## ($\bar{1}$11)-oriented monoclinic HfO$_{2}$ after surface hydroxylation (2.3 × 10¹⁴ terminal and 2.3 × 10¹⁴ bridging OH groups/cm²), surface Hf atom (bonded to 7 O; 2.2 Å below the surface's top heavy atom; one of 3 alike)
r²SCAN on r²SCAN+rVV10 geometries results
atoms-in-molecules (AIM) charge on Hf in the ground state: 2.65 e
QTAIM charge of Hf in the presence of the core hole, including the hole's charge: 2.79 e